Simulation summary

crystal & space group & functional & magnetic moment [μB per atom] \\
\hline
CsLiNaNiO$_{2}$ & I$\bar{4}$m2 & HSE06 & 0.17 \\